Simulation summary

Calculations on 6-atom rhodium cluster on the (110) surface of molybdenum (unreacted with the surface) with r²SCAN+rVV10 (remark: this method missed its lab check) yield an energy of the heaped or upright form less the flat-lying form of 2.91 eV.

With r²SCAN+rVV10, we obtain for one Fe atom on suspended single-layer 1H-MoSe₂ with two adjacent Se2 double vacancies, each an empty column (at its deepest site) a distance from the sheet's mid-plane of 1.36 Å, a q_Bader(Fe) of 0.48 e, a Hirshfeld magnetic moment of Fe of 3.05 μ_B, a total spin moment of the cell of 4 μ_B, a d_min(Fe–Se) of 2.44 Å and a d_min(Fe–Mo) of 2.49 Å.

Calculations on a Si dangling bond (backed by three O) with added NH2 near the interface of SiO2 on the polar faces of 4H-SiC (4.6 Å into the amorphous SiO2 from interface 1, the Si face, (0001), of 4H-SiC against SiO2) with DFT-HSE06 (remark: one site in one model; the site was built around H, so may be tight; a lower structure may be missing; not checked against measurements) yield a passivation reaction energy (negative if exothermic) exchanging atoms with N2 molecules and H2 molecules (Fermi level at mid-gap of 4H-SiC) of -2.88 eV and a passivation reaction energy (negative if exothermic) from NH3, releasing 1/2 H2 (Fermi level at mid-gap of 4H-SiC) of -1.77 eV.

With r²SCAN+rVV10, we obtain for an inhibitor layer of hexamethyldisilazane (bound by SiMe3(NHSiMe3) → Si2C6H18N* + ½ H2) on bare TiN(100) slab (1.78 nm² cell) (remark: this method missed its lab check on layers' densities and losses; its electronic state is in doubt) a reaction energy per newly adsorbed molecule as the surface density rises from 0 to 0.6 molecules/nm² of -1.01 eV, a reaction energy per newly adsorbed molecule as the surface density rises from 0.6 to 1.1 molecules/nm² of -1.23 eV, a reaction energy per newly adsorbed molecule as the surface density rises from 1.1 to 1.7 molecules/nm² of -1.33 eV and a reaction energy per newly adsorbed molecule as the surface density rises from 1.7 to 2.2 molecules/nm² of 1.48 eV.

With DFT-r2SCAN, we obtain for CoSi₂ (Fm3̄m, no. 225) (fluorite-type structure, in compression along [111], other stresses relaxed) (remark: past the first instability in r2SCAN) a length of the most stretched Si–Si bond at 19.3% compressive strain of 2.898 Å, a length of the most stretched Si–Si bond at 19.7% compressive strain of 2.911 Å, a length of the most stretched Si–Si bond at 20% compressive strain of 2.922 Å, a length of the most stretched Si–Si bond at 20.5% compressive strain of 2.938 Å, a length of the most stretched Si–Si bond at 21% compressive strain of 2.957 Å and a length of the most stretched Si–Si bond at 22% compressive strain of 3.057 Å.

Calculations on H2 adsorbed on Ru(0001) precovered with 2.5 acac per nm² (1.59 nm² cell, acac: acetylacetonate) with rev-vdW-DF2 (remark: this method missed its lab check on clean surfaces; it may split as it lands; the clean surface's cell may differ in width) yield a change in adsorption energy relative to the clean surface (positive = weaker binding) of 0.04 eV.

With PBE0-D3(BJ)//ωB97X-D3(BJ), we obtain for the gas-phase dissociative ionization e⁻ + Hf(NMe2)2(OiPr) → Hf(NMe2)2 + OiPr⁺ (rearranged) + 2 e⁻ (remark: not checked against measurements) a thermochemical threshold Eth(0 K) of 10.66 eV.

With ωB97M-V/SMD//B3LYP-D4, we obtain for the Ge-O bond-breaking step for Ge (cluster model GeH₂(GeH₃)-OH) reacting with HF in water (3 further explicit waters, etchant at 1 mol/L, associative path) (remark: this method missed its lab check; no saddle was found, so a constrained structure stands in for it) an electronic energy of TS2 (Ge-O bond cleavage) relative to the separated reactants of -37.7 kJ/mol.

Calculations on dissociative electron attachment to gas-phase MnO₂Cl yielding O⁻ and MnOCl with CCSD(T)//ωB97X-D3(BJ) (remark: not checked against measurements; some of this molecule's thresholds have a large triples correction; a ground state's spin is unsure; spin-contaminated) yield a thermochemical threshold Eth(0 K) of 2.76 eV.

Calculations on the gas-phase reaction GeI4 → GeI3 + I with CCSD(T)//PBE0-D3(BJ) yield a bond dissociation enthalpy (BDE) at 298 K of 223.7 kJ/mol.

With rev-vdW-DF2//r²SCAN+rVV10, we obtain for trimethylsiloxy-functionalized α-cristobalite SiO₂(101) (2.4 OSiMe3 and 2.4 OH per nm²) with adsorbed InCl₃ (coverage 0.61 per nm², intact) (remark: not checked against measurements; distant slab atoms move, so it may depend on the cell's size; one of several forms of this termination; counts from the monomer, though the vapour can be largely dimers) an energy of adsorption, negative when adsorption is favorable of -0.92 eV.

With CCSD(T)//ωB97X-D3(BJ), we obtain for ion-pair production in the gas phase (e + InHBr₂ → InBr₂⁺ + H⁻ + e) (remark: not checked against measurements) a thermochemical threshold Eth(0 K) of 9.89 eV.

With scalar-relativistic PBE0, we obtain for an isolated system of one neutral hafnium atom and one neutral tungsten atom (lowest electronic state found, relative to the separate atoms) (remark: not checked against measurements) an energy relative to the separated atoms at R = 0.4 Å of 10114.3 eV, an energy relative to the separated atoms at R = 0.45 Å of 7049.0 eV, an energy relative to the separated atoms at R = 0.5 Å of 4957.7 eV, an energy relative to the separated atoms at R = 0.6 Å of 2517.3 eV, an energy relative to the separated atoms at R = 0.7 Å of 1344.4 eV and an energy relative to the separated atoms at R = 0.8 Å of 754.8 eV.

With r²SCAN-D4//ωB97X-D3(BJ), we obtain for the gas-phase dissociative electron attachment e⁻ + TaMeCl → TaMe + Cl⁻ (remark: not checked against measurements; a ground state's spin is unsure) a thermochemical threshold Eth(0 K) of 1.57 eV.

With r²SCAN on r²SCAN+rVV10 geometries, we obtain for adsorbed atomic O on β-Si3N4(0001) with 6.0 NH2 and 6.0 NH per nm² (coverage 0.67 per nm²) (remark: at best metastable, as a reacted form is lower) a vacuum level (VL) shift due to the adsorbate, referenced to the adsorbate-free surface of 0.36 eV.

Calculations on substitutional Cu at the Si site 5.4 Å below the Sc-terminated ScSi(010) surface (axes c < a < b) with rev-vdW-DF2 (remark: this method missed its lab check on pure metals; run without spin, though it may be magnetic) yield an energy to replace one silicon atom with copper using the elemental solids as reservoirs of 1.28 eV.

Calculations on a regular Hf-O bond near the interface of amorphous HfO2 on amorphous InGa3Zn2O8 (3.0 Å into the amorphous HfO2 from interface 1, total charge 0, reaction: Hf-O + H2 → Hf-H + H-O) with r²SCAN+rVV10 (remark: one path at one site in one model; not checked against measurements) yield a relative energy of the transition state (zero: separated neutral site and H₂ gas molecule) of 1.53 eV.

Calculations on the reaction 2 Al(CH3CH(CH2)CH3)3(g) + NiCp(NO)(g) → NiAl(s) + AlCp(g) + 6 CH3C(CH2)CH3(g) + 3 H2(g) + NO(g) with ωB97M(2) with measured sublimation enthalpies and rev-vdW-DF2's formation energy of the solid (remark: the same calculation in ωB97M-V missed its lab check) yield a ΔH_298K for the reaction of 4.64 eV.

With transition-state theory on optB88-vdW//r²SCAN+rVV10 (no better than guessing on published processes), we obtain for the initial uptake of bis(ethylcyclopentadienyl)ruthenium after the inhibitor hexafluoroacetylacetone (enol) (100 Pa; a layer with a one-molecule gap in each cell wherever it stays) on Cu(111) (bare) versus SiOCH, represented by methylated amorphous SiO₂ with 2.8 Si–CH₃ and 1.4 OH per nm² (precursor at 10 Pa) (remark: r2SCAN+rVV10 missed its lab check on sticking probabilities; first steps on ideal surfaces, not a film's selectivity; one patch of a glass that a learned potential made; the limits are for a further step that takes 1 s or no time; the slab may have a lower form; this approach missed its lab check on selectivity; uptake on Cu(111) may be too high; uptake on SiOCH may be too high) a lower bound on the base-10 logarithm of the uptake rate on Cu(111) relative to SiOCH at 150 °C of 6.4, a lower bound on the base-10 logarithm of the uptake rate on Cu(111) relative to SiOCH at 250 °C of 9.8, a lower bound on the base-10 logarithm of the uptake rate on Cu(111) relative to SiOCH at 350 °C of 7.6, an upper limit of log10(R_Cu(111)/R_SiOCH) for uptake at 150 °C of 18.1, an upper limit of log10(R_Cu(111)/R_SiOCH) for uptake at 250 °C of 13.2 and an upper limit of log10(R_Cu(111)/R_SiOCH) for uptake at 350 °C of 10.4.

Calculations on a regular Si-Si bond near the interface of SiO2 on Si(001) (0.2 Å into the amorphous SiO2 from interface 2, total charge 0, reaction: Si-Si + H2O → Si-OH + H-Si) with r²SCAN+rVV10 (remark: one path at one site in one model; the bonds that change differ from those named; an end point may not be fully relaxed; not checked against measurements) yield an activation barrier in the forward direction of 2.24 eV, a reverse reaction barrier of 1.89 eV and a reaction energy of 0.35 eV.

With r²SCAN-D4//ωB97X-D3(BJ), we obtain for the gas-phase dissociative ionization e⁻ + 1-C4H8 → CH3CH2CHCH⁺ (rearranged) + H + 2 e⁻ (parent molecule: 1-butene) a thermochemical threshold Eth(0 K) of 11.67 eV.

Calculations on gaseous HfF2(OH)2⁺ (doublet, cation of: difluorodihydroxohafnium) with ωB97X-D3(BJ) yield a distance between the central Hf atom and a coordinating F atom of 1.872 Å, a distance between the central Hf atom and a coordinating O atom of 2.003 Å, a F–Hf–F valence angle of 117 °, a smallest ∠(F–Hf–O) of 113 °, a max. bond angle F-Hf-O of 118 ° and an O–Hf–O valence angle of 70 °.

With r²SCAN on r²SCAN+rVV10 geometries, we obtain for an S atom (bonded to O of the surface; accepting 2 H bonds from O) of adsorbed atomic S on α-Al₂O₃ (0001) (hydroxylated, bridging OH: 15.3 nm⁻²) (coverage 0.73 per nm²) (remark: less sure, as electrons probably drifted into a level that the hole pulls down) a net Bader charge of the core-ionized sulfur atom, core-hole charge included of 0.18 e and a ΔN_Bader of the adsorbate (core-hole state minus ground state, overestimates charge transfer) of 0.60.

With r²SCAN+rVV10, we obtain for a cluster of 5 Au atoms on pristine, unpassivated wurtzite ZnO(101̄0) (lowest heaped or upright form) a minimum Au–Au distance within the cluster of 2.54 Å, a shortest adsorbate–O(surface) distance of 2.08 Å, a Bader net charge on the supported cluster (positive = electron-deficient) of -0.07 e, a cluster-projected net spin moment, Hirshfeld scheme of 0.5 μ_B and an adhesion energy from a single-point free-cluster reference at the supported geometry (positive if bound) of 5.46 eV.